DFT results

BaLa2O5Zn in I4/mcm, Eu_La center by r2SCAN with HSE06 band edges → photoluminescence linewidth at 300 K for recombination of a valence-band hole with the defect in charge state -1 0.53 eV
ScTiSbO6 in P-31c, (0001) surface, ending in half a plane of Sc over 3 O, from the bulk band edges by HSE → VBM depth below vacuum 9.49 eV
chalcopyrite zinc germanium diarsenide, v_As center by r2SCAN with HSE06 band edges (remark: further charges may be stable) → (0/-) acceptor level above the valence band 0.26 eV, (0/-) acceptor level below the conduction band 0.77 eV
Ca2MgSi2O7 in P21/c, (10-1) surface, ending in half a plane of O over Ca, half a plane of O and Mg by r²SCAN → E_SS − E_V (filled surface states) 0.22 eV, bulk CBM minus lowest unoccupied surface-state energy 0.76 eV, isotropic surface stress f (tensile positive) -0.2 N/m
ordered AgGa0.5Al0.5Se2 in I-4, (110)-oriented surface, outermost layer Se, subsurface AgAl and, on the other side, outermost layer Se, subsurface AgGa by r2SCAN+rVV10 → average surface energy 0.51 J/m2, mean surface stress (f_xx + f_yy)/2 (tension positive) 0.8 N/m
O4SnTi in I4_1md, v_Ti center by HSE → (-/4-) transition level above the valence band 1.40 eV, (-/4-) transition level below the conduction band 2.04 eV
lithium hexafluorotitanate (Li2TiF6) in P4_2/mnm, (110)-oriented surface, outermost layer F, subsurface 2 F, from the bulk band edges by HSE → VBM depth below vacuum 11.44 eV
defect chalcopyrite Al2HgSe4, v_Se center by DD-RSH-CAM → (2+/0) transition level above the valence band 1.53 eV, (2+/0) transition level below the conduction band 1.37 eV, (0/-) acceptor level above the valence band 2.50 eV, (0/-) acceptor level below the conduction band 0.40 eV
C40 tantalum disilicide, calcium dissolved at low concentration by r²SCAN (remark: it replaces Ta) → heat of solution ΔH_sol at the solubility limit 2.97 eV, volume change of the host lattice 9.9 Å³ per solute atom, strongest impurity–vacancy binding energy (vacancy on a neighbouring site) 0.50 eV
Ni9O10Zn in P-1, (10-1)-oriented surface, outermost layer 2 O (out of Ni2O2), subsurface 2 Ni (out of Ni2O2), Ni2O2 and ZnNiO2 by r2SCAN+U → E_SS − E_V (filled surface states) 1.10 eV, bulk CBM minus lowest unoccupied surface-state energy 0.98 eV, isotropic surface stress f (tensile positive) 0.1 N/m
rutile GeO2 in P42/mnm, Ga on Ge's site next to a vacancy of O by r²SCAN → (+/-) transition level above the valence band 2.00 eV
Mg13Co in C2/m, (110) surface, ending in Mg over Mg, Mg and 2 Mg by r²SCAN → magnetization integrated within the sphere around each topmost Co atom 1.43 μ_B
ordered HgTe0.25Se0.5S0.25 in I-42m, (110)-oriented surface, outermost layer a half layer of Se, subsurface Hg by r2SCAN+rVV10 → surface energy 0.41 J/m2
Y6Zn23 in Fm-3m, (110) surface, ending in half a plane of Zn over 2 Y and, on the other side, ending in half a plane of Zn over Y2Zn11 by r²SCAN → average surface energy 1.30 J/m2, mean surface stress (f_xx + f_yy)/2 (tension positive) 1.5 N/m
hexagonal boron nitride, As_i center by HSE → (-/3-) transition level above the valence band 4.62 eV, (-/3-) transition level below the conduction band 0.90 eV
ScZrMoO6 in P42nm, (110) surface, ending in O over 2 O by r2SCAN+U → outward relaxation of surface O atoms relative to the slab center -0.18 angstrom